Relaxed structures from a DFT study of an As vacancy near the interface of Al2O3 on As-terminated GaAs(001)

They can include metastable forms and reference structures, such as a clean host or a free molecule. Learned potentials proposed many of the starting structures, and made any amorphous part.

A periodic cell (Al56As55Ga48H4O78, charge -1), relaxed in r2SCAN:
241
Lattice="11.3358 0 0 0 11.3358 0 -0.0883 -0.3394 31.3893" pbc="T T T"
As 9.63 3.467 0.061
As 3.642 3.527 0.269
As 1.132 6.532 0.273
As 7.544 7.307 0.309
As 0.878 0.402 0.382
H 0.066 5.476 0.514
As 10.33 10.021 0.553
As 4.862 10.149 0.738
As 6.573 0.586 0.917
Ga 8.586 5.283 1.41
Ga 11.171 2.522 1.636
Ga 2.715 5.273 1.698
Ga 5.391 2.679 1.754
Ga 0.048 8.07 1.816
Ga 5.906 8.176 1.884
Ga 2.766 11.02 1.889
Ga 8.587 10.94 2.082
As 7.085 3.969 3.008
As 4.248 6.735 3.055
As 9.854 6.68 3.124
As 1.33 3.852 3.159
As 4.139 1.166 3.282
As 9.949 1.159 3.301
As 1.454 9.484 3.253
As 7.158 9.538 3.452
Ga 5.662 5.321 4.508
Ga 8.427 2.571 4.59
Ga 11.286 5.297 4.569
Ga 2.882 8.073 4.626
Ga 0.018 10.971 4.644
Ga 2.731 2.546 4.686
Ga 8.565 8.045 4.721
Ga 5.622 11.039 4.668
As 7.069 1.113 6.035
As 4.249 3.937 6.008
As 9.871 3.927 6.034
As 1.41 6.683 6.006
As 7.042 6.684 6.038
As 4.233 9.562 6.037
As 1.396 1.057 6.076
As 9.955 9.543 6.061
Ga 5.667 8.157 7.449
Ga 8.498 10.985 7.442
Ga 5.642 2.506 7.461
Ga 11.296 2.484 7.452
Ga 2.835 5.318 7.46
Ga 8.46 5.306 7.476
Ga 0.032 8.122 7.458
Ga 2.829 10.981 7.482
As 9.894 6.737 8.849
As 4.261 1.054 8.886
As 9.904 1.062 8.865
As 1.412 3.888 8.854
As 7.051 3.904 8.886
As 4.249 6.754 8.862
As 1.423 9.546 8.873
As 7.082 9.567 8.867
Ga 2.849 2.493 10.297
Ga 8.486 2.484 10.278
Ga 11.3 5.304 10.253
Ga 5.654 5.35 10.303
Ga 8.486 8.14 10.306
Ga 2.847 8.159 10.303
Ga -0.014 10.951 10.276
Ga 5.688 10.975 10.338
As 1.432 1.029 11.649
As 1.383 6.734 11.638
As 7.105 1.093 11.714
As 4.266 3.935 11.709
As 9.872 3.93 11.674
As 9.891 9.557 11.704
As 7.114 6.689 11.753
As 4.274 9.515 11.765
Ga 11.258 2.419 12.976
Ga 5.84 2.66 13.147
Ga 2.732 5.304 13.068
Ga -0.035 8.1 13.091
Ga 2.885 11.027 13.128
Ga 8.498 10.992 13.149
Ga 5.726 8.082 13.207
Ga 8.484 5.256 13.271
As 4.354 1.224 14.415
As 1.323 3.808 14.37
As 1.368 9.593 14.427
As 9.937 1.101 14.501
As 4.086 6.663 14.637
As 9.94 6.759 14.6
As 7.061 9.586 14.573
As 7.007 4.044 14.788
Ga 2.943 2.667 15.816
Ga 5.71 -0.164 15.903
Ga 11.218 5.07 15.887
Ga 2.752 8.319 15.947
Ga 0.147 11.102 15.9
Ga 8.55 2.529 16.002
Ga 8.524 8.235 16.043
As 4.108 5.037 16.602
As 1.895 6.191 16.974
As 9.64 10.16 17.103
As 3.732 10.294 17.142
As 1.927 0.812 17.341
As 7.1 1.059 17.532
As 10.245 3.52 17.473
Ga 7.273 6.834 17.546
H 5.989 2.123 17.728
H 1.618 6.052 18.472
Al 8.731 5.126 18.556
Al 10.024 9.844 19.381
Al 4.224 10.277 19.501
O 9.738 6.088 19.692
Al 6.356 7.43 19.705
O 10.874 8.335 19.963
O 5.297 0.308 20.091
O 5.018 8.787 20.119
O 8.408 10.128 20.117
Al 7.262 0.12 20.246
O 8.236 4.272 20.16
O 2.213 7.512 20.239
O 2.541 10.338 20.156
O 2.718 1.999 20.275
Al 1.463 0.576 20.412
O 5.455 3.265 20.419
Al 1.165 9.083 20.385
O 0.04 10.662 20.413
O 5.086 6.276 20.479
O 8.243 1.587 20.586
Al 4.433 1.801 20.579
O 0.247 1.962 20.62
O 0.346 4.623 20.634
Al 3.914 7.571 20.73
Al 7.229 3.057 20.805
O 2.834 4.683 20.759
Al 1.528 5.917 20.752
O 7.722 7.738 20.818
Al 1.522 3.269 20.936
Al 9.88 4.747 20.929
Al 9.562 7.407 20.901
Al 4.577 4.717 21.145
Al 9.97 1.659 21.293
Al 7.859 9.234 21.85
O 9.709 3.259 22.101
O 7.186 10.912 22.108
O 9.723 6.049 22.175
O 9.589 8.896 22.166
O 1.051 9.064 22.168
O 1.764 0.621 22.287
O 4.391 1.697 22.352
Al 10.91 10.116 22.378
O 10.131 0.402 22.51
O 1.32 6.363 22.491
O 3.739 7.71 22.47
O 6.992 2.918 22.592
O 1.485 3.444 22.885
O 4.818 4.528 22.862
Al 3.391 0.393 23.027
Al 2.046 7.913 23.017
O 4.11 10.237 23.009
O 6.67 8.53 23.186
Al 4.926 8.802 23.268
Al 5.436 2.61 23.448
Al 8.555 3.062 23.419
Al 1.334 1.802 23.567
Al 7.495 0.218 23.735
Al 1.3 5.06 23.684
Al 9.522 5.933 23.89
O 8.615 1.547 24.234
O 11.186 10.326 24.192
O 5.999 0.935 24.368
O 8.483 4.507 24.379
Al 10.03 0.409 24.518
O 2.731 1.141 24.504
O 8.74 7.382 24.471
O -0.046 1.802 24.607
Al 4.587 5.06 24.592
O 11.091 5.366 24.64
O 2.741 5.6 24.592
O 8.638 10.418 24.564
O 2.034 8.469 24.682
Al 6.726 7.666 24.823
O 4.912 8.23 24.946
O 4.949 3.324 24.956
O 6.275 5.932 25.03
Al 9.105 8.89 25.332
Al 0.763 9.518 25.4
Al 7.494 4.896 25.843
Al 3.474 8.998 25.801
Al 5.604 0.361 26
O 4.24 10.591 25.974
Al 2.846 0.545 26.188
O 7.56 8.522 26.267
O 10.714 8.748 26.296
Al -0.029 1.986 26.382
Al 2.713 6.033 26.375
O 1.894 10.352 26.394
O 10.293 0.52 26.51
O 4.133 5.041 26.49
Al 10.815 5.113 26.462
O 8.993 5.618 26.621
Al 4.723 3.388 26.729
O 4.454 1.517 26.84
O 1.694 1.87 26.826
O 6.98 0.06 26.939
O 10.614 3.467 26.967
O 6.55 3.837 26.968
O 1.117 5.618 26.969
O 3.153 7.681 26.969
Al 7.704 8.399 27.991
Al 11.107 8.685 28.109
Al 10.322 0.318 28.279
O 3.76 3.155 28.424
Al 8.833 5.654 28.4
O 7.415 6.732 28.491
Al 1.706 2.354 28.571
O 9.397 8.598 28.625
Al 6.935 0.136 28.654
Al 4.438 1.399 28.747
O 11.193 1.773 28.747
Al 6.808 3.571 28.739
O 10.542 5.508 28.711
O 1.032 7.622 28.688
O 0.188 10.342 28.666
Al 2.954 7.707 28.761
O 8.478 4.017 28.886
Al 1.037 5.74 28.909
O 5.134 -0.237 29.003
O 6.233 1.93 28.996
O 8.796 0.008 29.12
O 2.654 0.889 29.068
Al 10.538 3.541 29.09
O 2.904 5.898 29.074
O 1.064 3.895 29.151
O 7.096 9.529 29.228
O 4.838 7.786 29.291
O 5.659 4.86 29.399
O 2.941 9.428 29.376
Al 3.899 4.491 29.632
Al 1.746 10.742 29.557
Al 6.103 6.568 29.744
Al 4.759 9.544 29.738
Al 8.79 9.721 29.966
H 6.866 0.405 30.849

A periodic cell (Al56As55Ga48H4O78, net moment 1 μB), relaxed in r2SCAN:
241
Lattice="11.3358 0 0 0 11.3358 0 -0.0883 -0.3394 31.3893" pbc="T T T"
As 9.638 3.47 0.053
As 3.653 3.533 0.27
As 1.139 6.535 0.273
As 7.55 7.299 0.31
As 0.88 0.393 0.385
H 0.072 5.478 0.506
As 10.332 10.014 0.553
As 4.867 10.141 0.746
As 6.575 0.58 0.928
Ga 8.589 5.276 1.4
Ga 11.175 2.511 1.623
Ga 2.716 5.268 1.698
Ga 5.394 2.674 1.756
Ga 0.05 8.064 1.815
Ga 5.915 8.168 1.881
Ga 2.769 11.011 1.889
Ga 8.59 10.931 2.084
As 7.091 3.962 3.009
As 4.255 6.729 3.056
As 9.858 6.669 3.125
As 1.333 3.84 3.159
As 4.141 1.157 3.287
As 9.956 1.151 3.299
As 1.459 9.474 3.255
As 7.163 9.524 3.459
Ga 5.67 5.314 4.5
Ga 8.431 2.562 4.58
Ga 11.289 5.284 4.563
Ga 2.889 8.062 4.621
Ga 0.024 10.961 4.636
Ga 2.732 2.534 4.686
Ga 8.573 8.03 4.722
Ga 5.624 11.027 4.665
As 7.075 1.104 6.031
As 4.253 3.934 6.003
As 9.876 3.912 6.036
As 1.42 6.669 6.004
As 7.056 6.662 6.049
As 4.238 9.546 6.043
As 1.399 1.039 6.083
As 9.966 9.532 6.061
Ga 5.648 2.507 7.438
Ga 11.29 2.463 7.444
Ga 0.05 8.111 7.447
Ga 5.678 8.139 7.44
Ga 8.507 10.976 7.425
Ga 2.837 5.303 7.455
Ga 8.475 5.285 7.489
Ga 2.831 10.958 7.485
As 1.404 3.866 8.849
As 9.907 1.04 8.877
As 4.266 1.065 8.864
As 7.068 3.863 8.903
As 4.261 6.73 8.862
As 9.924 6.726 8.852
As 1.43 9.52 8.893
As 7.098 9.557 8.851
Ga 8.49 2.437 10.312
Ga 2.822 2.458 10.278
Ga -0.02 5.283 10.255
Ga 5.672 5.323 10.286
Ga 2.872 8.13 10.306
Ga 8.523 8.147 10.278
Ga -0.017 10.929 10.284
Ga 5.702 10.994 10.275
As 1.416 1.005 11.67
As 4.246 3.908 11.681
As 9.874 3.911 11.695
As 1.421 6.68 11.66
As 7.119 6.721 11.701
As 9.894 9.549 11.744
As 4.295 9.581 11.69
As 7.14 0.991 11.764
Ga 11.266 2.408 13.003
Ga 5.711 2.502 13.041
Ga 2.785 5.272 13.119
Ga -0.009 8.068 13.06
Ga 5.778 8.218 13.081
Ga 2.871 10.975 13.122
Ga 8.51 5.343 13.198
Ga 8.517 10.902 13.31
As 1.381 3.714 14.434
As 4.274 6.837 14.424
As 1.412 9.48 14.44
As 4.329 1.125 14.46
As 9.975 1.095 14.582
As 7.088 3.849 14.602
As 10.004 6.714 14.598
As 7.124 9.385 14.752
Ga 5.248 5.024 15.65
Ga 2.837 2.413 15.94
Ga 11.255 5.006 15.887
Ga 2.853 8.185 15.928
Ga 0.162 10.966 15.906
Ga 5.709 11.053 15.912
Ga 8.531 2.44 16.122
Ga 8.73 8.025 16.329
As 1.952 6.054 16.978
As 9.639 10.135 17.144
As 3.739 10.178 17.188
As 1.915 0.591 17.372
As 3.738 4.323 17.385
As 7.047 1.002 17.531
As 9.886 3.864 17.562
H 5.952 2.085 17.691
Al 8.785 6.029 18.037
H 1.544 6.292 18.416
Al 10.032 9.856 19.437
Al 4.213 10.302 19.576
O 9.556 6.196 19.664
O 10.955 8.328 19.961
O 5.286 0.368 20.071
Al 7.068 6.271 20.143
O 8.374 10.141 20.106
O 2.333 7.533 20.239
O 2.515 10.437 20.165
Al 7.227 0.159 20.272
O 2.667 2.041 20.284
O 4.998 8.936 20.253
Al 1.425 0.626 20.425
Al 1.245 9.105 20.397
O 0.023 10.688 20.432
O 8.177 1.704 20.516
O 5.405 3.245 20.466
O 5.258 6.157 20.512
Al 4.378 1.804 20.608
O 0.199 2.019 20.559
O 0.308 4.735 20.568
O 7.808 4.709 20.706
Al 4.124 7.55 20.683
O 2.807 4.714 20.778
Al 1.558 5.986 20.78
Al 7.145 3.127 20.934
Al 1.461 3.336 20.912
Al 9.796 4.838 20.866
O 7.827 7.651 20.927
Al 9.672 7.498 20.995
Al 9.928 1.71 21.247
Al 4.529 4.675 21.194
Al 7.836 9.244 21.809
O 9.613 3.32 22.001
O 9.616 8.993 22.132
O 7.192 10.956 22.099
O 9.855 6.104 22.164
O 1.086 9.098 22.165
O 1.687 0.655 22.295
O 4.344 1.637 22.376
O 3.821 7.632 22.441
Al 10.953 10.209 22.366
O 10.107 0.476 22.479
O 1.349 6.415 22.505
O 6.949 2.817 22.678
O 1.429 3.487 22.856
O 4.79 4.49 22.889
Al 3.305 0.358 23.037
Al 2.133 7.958 22.986
O 3.955 10.167 23.07
O 6.684 8.579 23.169
Al 4.934 8.808 23.217
Al 8.543 3.074 23.417
Al 5.398 2.505 23.512
Al 1.31 1.855 23.578
Al 7.512 0.235 23.742
Al 1.304 5.103 23.687
Al 9.552 5.955 23.875
O 11.222 10.403 24.17
O 8.621 1.572 24.259
O 8.495 4.538 24.343
O 5.988 0.881 24.392
O 8.751 7.404 24.427
O 2.697 1.153 24.508
Al 10.036 0.445 24.552
O -0.064 1.863 24.623
Al 4.587 5.038 24.602
O 11.101 5.388 24.647
O 2.749 5.587 24.603
O 8.664 10.439 24.562
O 2.053 8.48 24.666
Al 6.722 7.679 24.801
O 4.934 8.246 24.914
O 4.926 3.295 24.98
O 6.279 5.935 25.009
Al 9.106 8.898 25.317
Al 0.776 9.539 25.365
Al 7.503 4.91 25.826
Al 3.496 8.987 25.77
Al 5.6 0.331 26.034
O 4.223 10.585 25.998
Al 2.833 0.55 26.196
O 7.568 8.52 26.248
O 10.723 8.767 26.258
Al -0.023 2.014 26.404
Al 2.73 6.032 26.38
O 1.864 10.376 26.396
O 10.296 0.545 26.512
O 4.152 5.042 26.5
Al 10.823 5.136 26.469
O 8.995 5.635 26.605
Al 4.728 3.384 26.746
O 1.702 1.895 26.832
O 4.458 1.508 26.858
O 6.986 0.035 26.956
O 10.612 3.492 26.986
O 6.565 3.844 26.957
O 1.131 5.624 26.969
O 3.173 7.686 26.955
Al 7.71 8.418 27.976
Al 11.122 8.703 28.077
Al 10.33 0.333 28.28
O 3.76 3.16 28.434
Al 8.838 5.673 28.387
O 7.424 6.752 28.486
Al 1.723 2.374 28.578
O 9.411 8.616 28.596
Al 6.947 0.143 28.67
O 11.202 1.788 28.74
Al 6.823 3.582 28.73
O 10.548 5.535 28.693
O 1.042 7.639 28.67
Al 2.964 7.721 28.747
O 0.189 10.353 28.666
Al 4.444 1.402 28.759
O 8.489 4.038 28.884
Al 1.045 5.756 28.899
O 5.147 -0.227 29.027
O 6.243 1.942 28.994
O 8.809 0.023 29.128
O 2.658 0.899 29.076
Al 10.543 3.558 29.07
O 2.912 5.911 29.072
O 1.068 3.913 29.154
O 7.116 9.535 29.232
O 4.847 7.798 29.288
O 5.668 4.87 29.39
O 2.947 9.437 29.375
Al 3.91 4.506 29.631
Al 1.749 10.749 29.55
Al 6.113 6.579 29.734
Al 4.759 9.55 29.744
Al 8.814 9.727 29.949
H 6.872 0.405 30.863

A periodic cell (Al56As55Ga48H4O78, charge +1), relaxed in r2SCAN:
241
Lattice="11.3358 0 0 0 11.3358 0 -0.0883 -0.3394 31.3893" pbc="T T T"
As 9.63 3.462 0.048
As 3.645 3.524 0.266
As 1.135 6.535 0.268
As 7.55 7.303 0.31
As 0.884 0.402 0.376
H 0.068 5.479 0.505
As 10.337 10.023 0.564
As 4.86 10.149 0.75
As 6.57 0.586 0.924
Ga 8.585 5.281 1.386
Ga 11.175 2.515 1.611
Ga 5.39 2.678 1.747
Ga 2.716 5.273 1.683
Ga 0.046 8.076 1.805
Ga 5.911 8.178 1.874
Ga 2.762 11.025 1.884
Ga 8.585 10.944 2.077
As 7.08 3.979 2.995
As 4.244 6.745 3.04
As 1.323 3.857 3.144
As 9.848 6.685 3.111
As 1.449 9.491 3.248
As 4.131 1.174 3.279
As 9.945 1.17 3.289
As 7.152 9.543 3.448
Ga 5.656 5.335 4.478
Ga 11.279 5.304 4.541
Ga 8.418 2.584 4.559
Ga 2.878 8.08 4.602
Ga 0.01 10.981 4.617
Ga 5.612 11.048 4.647
Ga 2.718 2.555 4.667
Ga 8.561 8.052 4.701
As 7.056 1.134 6.01
As 9.858 3.941 6.015
As 4.23 3.965 5.984
As 1.4 6.696 5.985
As 7.032 6.695 6.026
As 4.219 9.575 6.024
As 9.944 9.561 6.043
As 1.378 1.069 6.064
Ga 5.625 2.538 7.404
Ga 11.27 2.496 7.418
Ga 2.812 5.334 7.43
Ga 8.455 5.322 7.449
Ga 0.029 8.142 7.415
Ga 5.652 8.17 7.415
Ga 8.485 11.011 7.397
Ga 2.81 10.993 7.452
As 4.234 1.108 8.835
As 1.375 3.906 8.832
As 4.221 6.774 8.842
As 9.899 6.761 8.822
As 7.068 9.596 8.824
As 9.878 1.083 8.853
As 7.037 3.914 8.861
As 1.398 9.563 8.859
Ga 2.797 2.502 10.249
Ga 11.284 5.325 10.227
Ga 5.634 5.362 10.242
Ga 8.498 8.186 10.229
Ga 5.664 11.033 10.231
Ga 11.298 10.977 10.243
Ga 8.461 2.506 10.256
Ga 2.82 8.177 10.273
As 1.382 1.055 11.641
As 1.37 6.729 11.649
As 7.085 1.083 11.692
As 4.212 3.965 11.655
As 9.837 3.961 11.673
As 7.086 6.764 11.654
As 4.238 9.635 11.651
As 9.864 9.59 11.697
Ga 11.241 2.465 12.972
Ga 5.666 2.562 13.017
Ga 11.285 8.13 13.046
Ga 5.705 8.236 12.993
Ga 2.761 5.335 13.092
Ga 2.824 11.027 13.093
Ga 8.431 5.368 13.152
Ga 8.5 11.032 13.161
As 4.257 1.205 14.426
As 1.339 3.793 14.4
As 4.253 6.89 14.416
As 1.375 9.525 14.432
As 9.941 1.134 14.53
As 7.049 3.894 14.592
As 9.935 6.718 14.603
As 7 9.592 14.565
Ga 5.212 5.069 15.65
Ga 8.791 8.508 15.815
Ga 5.644 -0.143 15.901
Ga 2.774 2.485 15.919
Ga 11.261 5.055 15.916
Ga 2.838 8.248 15.915
Ga 0.139 11.036 15.877
Ga 8.499 2.456 16.07
As 1.935 6.122 16.976
As 3.712 10.247 17.176
As 9.591 10.255 17.186
As 1.878 0.646 17.365
As 3.694 4.37 17.378
As 7.013 1.084 17.519
As 10.024 3.701 17.514
H 5.928 2.181 17.663
Al 8.776 5.625 18.284
H 1.515 6.36 18.405
Al 10.021 9.829 19.48
Al 4.213 10.318 19.573
O 9.726 6.077 19.717
O 10.95 8.313 19.934
O 5.305 0.368 20.106
Al 7.051 6.267 20.072
O 8.359 10.14 20.109
O 2.321 7.495 20.233
O 4.998 8.928 20.188
O 2.51 10.415 20.162
O 2.687 1.996 20.328
Al 7.218 0.146 20.359
O 5.256 6.167 20.423
Al 1.245 9.072 20.399
O 0.023 10.665 20.438
Al 1.427 0.597 20.473
O 5.416 3.249 20.524
O 8.169 1.688 20.565
O 0.212 1.991 20.611
Al 4.121 7.551 20.647
Al 4.399 1.805 20.666
O 0.353 4.675 20.66
O 7.831 4.697 20.695
O 2.837 4.675 20.791
Al 1.593 5.942 20.833
O 7.879 7.613 20.863
Al 7.151 3.129 20.996
Al 1.504 3.296 20.976
Al 9.865 4.79 20.98
Al 9.709 7.434 20.993
Al 4.558 4.715 21.217
Al 9.937 1.672 21.291
Al 7.862 9.187 21.793
O 9.614 3.278 22.055
O 9.637 8.953 22.11
O 7.213 10.903 22.141
O 9.877 6.082 22.222
O 1.095 9.066 22.169
O 1.698 0.618 22.333
O 4.367 1.612 22.43
O 3.826 7.659 22.404
Al 10.961 10.169 22.398
O 10.104 0.426 22.503
O 1.382 6.394 22.547
O 6.945 2.795 22.741
O 1.474 3.455 22.913
O 4.819 4.766 22.887
Al 2.156 7.948 23.009
Al 3.314 0.312 23.062
O 6.73 8.507 23.132
O 4.061 10.169 23.058
Al 4.985 8.77 23.19
Al 8.552 3.023 23.478
Al 1.336 1.823 23.632
Al 5.478 2.29 23.619
Al 1.341 5.082 23.74
Al 7.562 0.137 23.792
Al 9.581 5.915 23.932
O 11.245 10.366 24.191
O 8.627 1.509 24.294
O 8.529 4.493 24.387
O 8.775 7.373 24.445
O 6.024 0.754 24.452
O 2.724 1.1 24.538
Al 10.064 0.403 24.608
Al 4.631 5.047 24.605
O 8.71 10.374 24.6
O -0.052 1.826 24.658
O 11.13 5.36 24.689
O 2.765 5.592 24.655
O 2.119 8.535 24.681
Al 6.797 7.623 24.787
O 4.937 3.269 24.928
O 5.004 8.195 24.883
O 6.33 5.907 25.06
Al 9.148 8.844 25.367
Al 0.812 9.549 25.414
Al 3.597 8.87 25.755
Al 7.533 4.873 25.864
O 4.179 10.502 26.049
Al 5.586 0.214 26.095
Al 2.813 0.53 26.242
O 7.591 8.482 26.26
O 10.76 8.725 26.282
Al 2.761 5.961 26.436
O 10.291 0.519 26.537
Al -0.014 1.988 26.451
O 4.198 4.991 26.505
Al 10.841 5.113 26.515
O 1.748 10.474 26.491
O 9.016 5.625 26.626
Al 4.755 3.329 26.719
O 1.727 1.938 26.833
O 4.475 1.456 26.851
O 6.992 -0.061 26.985
O 10.602 3.467 27.013
O 6.585 3.774 26.951
O 1.155 5.574 27.005
O 3.207 7.634 26.962
Al 7.711 8.395 27.99
Al 11.133 8.67 28.103
Al 10.334 0.298 28.304
O 3.783 3.123 28.43
Al 8.849 5.663 28.409
O 7.425 6.729 28.495
Al 1.749 2.366 28.586
O 9.416 8.579 28.609
Al 6.959 0.103 28.698
O 11.222 1.757 28.728
Al 6.833 3.548 28.733
O 10.562 5.516 28.699
O 1.065 7.61 28.677
O 0.17 10.313 28.718
Al 4.458 1.374 28.766
Al 2.976 7.696 28.757
O 8.493 4.024 28.888
Al 1.059 5.729 28.927
O 5.151 -0.257 29.031
O 6.258 1.905 28.995
O 2.669 0.873 29.062
Al 10.551 3.532 29.072
O 2.932 5.878 29.061
O 8.813 -0.006 29.151
O 1.075 3.886 29.183
O 4.849 7.774 29.301
O 7.123 9.505 29.258
O 5.684 4.841 29.391
O 2.95 9.413 29.38
Al 1.754 10.728 29.538
Al 3.93 4.474 29.622
Al 6.117 6.554 29.741
Al 4.758 9.526 29.755
Al 8.823 9.691 29.966
H 6.861 0.418 30.859

A periodic cell (Al56As55Ga48H4O78, charge +2, net moment 1 μB), relaxed in r2SCAN:
241
Lattice="11.3358 0 0 0 11.3358 0 -0.0883 -0.3394 31.3893" pbc="T T T"
As 10.13 4.011 0.197
As 3.591 3.543 0.285
As 1.208 6.632 0.275
As 7.508 7.344 0.339
As 0.853 0.41 0.383
H 11.238 5.163 0.369
As 10.31 10.033 0.576
As 4.823 10.165 0.743
As 6.528 0.59 0.926
Ga 8.484 5.42 1.558
Ga 11.273 2.488 1.724
Ga 5.33 2.681 1.75
Ga 2.703 5.312 1.702
Ga 0.04 8.085 1.815
Ga 5.861 8.213 1.898
Ga 2.736 11.039 1.9
Ga 8.544 10.945 2.08
As 7.029 3.977 3.007
As 4.214 6.777 3.067
As 1.343 3.899 3.204
As 9.847 6.741 3.176
As 4.103 1.186 3.298
As 9.89 1.196 3.282
As 1.421 9.514 3.262
As 7.118 9.566 3.466
Ga 5.628 5.373 4.503
Ga 8.391 2.618 4.588
Ga 11.258 5.325 4.592
Ga 2.85 8.111 4.629
Ga -0.012 11.016 4.623
Ga 2.724 2.579 4.715
Ga 8.535 8.107 4.748
Ga 5.587 11.073 4.67
As 7.028 1.164 6.023
As 4.222 3.998 6.01
As 9.824 3.968 6.037
As 1.375 6.73 6.005
As 7.009 6.725 6.04
As 4.19 9.605 6.037
As 1.347 1.101 6.073
As 9.922 9.615 6.061
Ga 11.24 2.523 7.438
Ga 5.606 2.568 7.432
Ga 0 8.18 7.434
Ga 5.62 8.198 7.431
Ga 8.456 11.051 7.422
Ga 2.785 5.364 7.452
Ga 8.421 5.354 7.476
Ga 2.778 11.02 7.469
As 4.202 1.137 8.841
As 1.341 3.937 8.836
As 9.868 6.797 8.828
As 7.035 9.629 8.827
As 9.846 1.121 8.867
As 7.006 3.947 8.88
As 4.19 6.806 8.851
As 1.369 9.595 8.871
Ga 11.25 5.357 10.237
Ga 8.462 8.221 10.237
Ga 5.631 11.062 10.24
Ga 2.759 2.53 10.255
Ga 8.431 2.542 10.276
Ga 5.592 5.392 10.257
Ga 2.789 8.204 10.288
Ga 11.267 11.013 10.252
As 1.347 1.089 11.646
As 7.048 6.797 11.649
As 7.046 1.117 11.694
As 4.158 3.995 11.655
As 9.804 3.998 11.682
As 1.338 6.756 11.653
As 9.83 9.631 11.689
As 4.204 9.668 11.654
Ga 11.21 2.502 12.98
Ga 5.616 2.597 13.01
Ga 11.246 8.164 13.031
Ga 5.668 8.265 12.992
Ga 2.704 5.347 13.112
Ga 2.787 11.058 13.097
Ga 8.386 5.406 13.155
Ga 8.472 11.074 13.159
As 4.21 1.242 14.428
As 1.27 3.822 14.441
As 4.213 6.909 14.402
As 1.338 9.553 14.422
As 9.913 1.171 14.532
As 6.973 9.627 14.546
As 6.997 3.919 14.572
As 9.899 6.766 14.572
Ga 5.161 5.087 15.638
Ga 8.793 8.567 15.77
Ga 5.623 -0.11 15.871
Ga 2.729 2.505 15.945
Ga 11.142 5.098 15.931
Ga 2.785 8.245 15.892
Ga 0.11 11.062 15.876
Ga 8.449 2.493 16.056
As 1.858 6.144 16.96
As 3.711 10.231 17.128
As 9.563 10.291 17.18
As 1.874 0.619 17.386
As 3.64 4.413 17.377
As 6.978 1.104 17.502
As 9.807 3.859 17.495
H 5.87 2.18 17.645
H 1.455 6.41 18.388
Al 8.393 5.44 18.767
Al 10.079 9.807 19.44
Al 4.31 10.177 19.488
O 9.723 6.12 19.714
Al 6.565 7.142 19.74
O 5.131 8.629 19.923
O 10.948 8.3 19.952
O 5.373 0.213 20.103
O 8.453 10.107 20.124
O 2.294 7.44 20.229
O 2.63 10.267 20.151
O 2.767 1.931 20.257
O 8.166 4.346 20.258
Al 7.301 0.067 20.377
Al 1.522 0.528 20.42
O 5.495 3.177 20.426
Al 1.251 9.027 20.39
O 0.116 10.618 20.405
O 5.168 6.164 20.489
O 8.274 1.561 20.559
Al 4.479 1.715 20.588
O 0.293 1.922 20.583
O 0.385 4.604 20.591
Al 4.022 7.494 20.686
Al 7.257 3.021 20.84
O 2.871 4.62 20.785
Al 1.593 5.869 20.791
Al 1.559 3.228 20.922
Al 9.911 4.735 20.902
O 7.794 7.714 20.889
Al 9.647 7.405 20.964
Al 4.612 4.62 21.155
Al 10.019 1.629 21.278
Al 7.918 9.184 21.933
O 9.733 3.23 22.061
O 9.818 6.021 22.183
O 9.672 8.887 22.173
O 1.123 9.02 22.165
O 7.254 10.871 22.162
O 1.802 0.57 22.285
O 4.43 1.631 22.357
O 3.824 7.676 22.427
Al 11.004 10.104 22.394
O 10.193 0.377 22.495
O 1.381 6.328 22.507
O 7.034 2.839 22.612
O 1.509 3.402 22.87
O 4.861 4.445 22.87
Al 3.428 0.334 23.039
Al 2.131 7.875 23.012
O 4.169 10.189 22.977
O 6.721 8.501 23.226
Al 4.975 8.758 23.289
Al 8.606 3.016 23.413
Al 5.469 2.555 23.461
Al 1.374 1.762 23.562
Al 1.344 5.015 23.692
Al 7.545 0.186 23.794
Al 9.569 5.892 23.892
O 8.676 1.509 24.247
O -0.066 10.319 24.194
O 6.037 0.891 24.387
O 8.526 4.466 24.363
Al 10.088 0.373 24.531
O 2.76 1.089 24.508
O 8.785 7.34 24.473
O -0.003 1.781 24.607
Al 4.627 5.003 24.596
O 11.133 5.323 24.644
O 2.792 5.553 24.591
O 8.705 10.372 24.578
O 2.097 8.436 24.677
Al 6.758 7.615 24.85
O 4.989 3.271 24.972
O 6.307 5.88 25.026
O 4.946 8.179 24.96
Al 9.143 8.838 25.353
Al 0.816 9.474 25.401
Al 7.525 4.837 25.825
Al 3.515 8.955 25.82
Al 5.632 0.321 26.015
O 4.272 10.551 25.966
Al 2.876 0.497 26.194
O 7.599 8.467 26.286
O 10.758 8.712 26.293
Al 0.018 1.953 26.374
Al 2.761 5.997 26.372
O 1.933 10.3 26.419
O 10.336 0.495 26.514
O 4.171 4.995 26.504
Al 10.848 5.096 26.456
O 9.007 5.559 26.618
Al 4.756 3.344 26.739
O 1.727 1.824 26.845
O 7.018 0.018 26.938
O 4.482 1.475 26.857
O 10.655 3.439 26.966
O 6.592 3.796 26.978
O 1.158 5.586 26.956
O 3.189 7.64 26.984
Al 7.74 8.358 28.011
Al 11.142 8.661 28.108
Al 10.347 0.296 28.281
O 3.78 3.113 28.444
Al 8.851 5.597 28.392
O 7.457 6.69 28.53
Al 1.764 2.334 28.582
O 9.435 8.581 28.631
Al 6.963 0.091 28.652
Al 6.848 3.527 28.739
O 10.57 5.479 28.662
O 1.056 7.586 28.689
O 0.209 10.319 28.68
Al 4.468 1.357 28.754
O 11.198 1.757 28.77
Al 2.975 7.675 28.776
Al 10.576 3.517 28.948
O 8.541 3.94 28.916
Al 1.069 5.709 28.873
O 5.162 -0.279 28.999
O 6.265 1.892 29.014
O 8.822 0.006 29.137
O 2.684 0.862 29.101
O 1.085 3.873 29.127
O 2.925 5.864 29.091
O 7.138 9.503 29.238
O 4.861 7.759 29.307
O 5.698 4.816 29.419
O 2.952 9.399 29.388
Al 3.928 4.461 29.638
Al 1.765 10.718 29.56
Al 4.764 9.516 29.745
Al 6.118 6.535 29.756
Al 8.827 9.71 29.959
H 6.816 0.408 30.858
